Calculated properties

Li3O4Sb in Pmn21 / DFT-PBEsol / formation energy -1.82 eV per atom
InO3Sc in R32 / DFT-PBE (remark: doubtful: it includes the strain energy of another functional's geometry) / formation energy -2.54 eV per atom
Al6N5P in P-6m2 / PET-OMat-S+D3(BJ) (machine-learned potential) / formation energy -0.33 eV per atom
Co2Nb3Ni2Si5 in Pmm2 / DFT-r2SCAN (remark: doubtful: it includes the strain energy of another functional's geometry) / formation energy -0.37 eV per atom
PPt2 in P4/nmm / SevenNet-l3i5 (machine-learned potential) (remark: doubtful: it relaxed to a cell whose proportions differ from the given one's by over 8%) / formation energy -0.31 eV per atom
Fe2CoNi2 in I4mm / PET-OMat-S (machine-learned potential) / formation energy 0.03 eV per atom
As4Ga2In4NP in C222 / DFT-PBE / formation energy -0.15 eV per atom
LaNb2O8Sc in I-4 / SevenNet-l3i5+D3(BJ) (machine-learned potential) / formation energy -3.03 eV per atom
Hg2P2Pb in P-4m2 / DFT (LDA) / formation energy 0.16 eV per atom
CaO4Se in Cmcm / MACE-MPA-0 (machine-learned potential) / formation energy -1.82 eV per atom [experiment: CaO4Se (phase not stated): formation enthalpy = -1120 kJ/mol]
Ag2In2S3Se in C2 / DFT-PBEsol / formation energy -0.42 eV per atom
ReWS4 in P-6m2 / DFT (LDA) (remark: doubtful: it includes the strain energy of another functional's geometry) / formation energy -0.74 eV per atom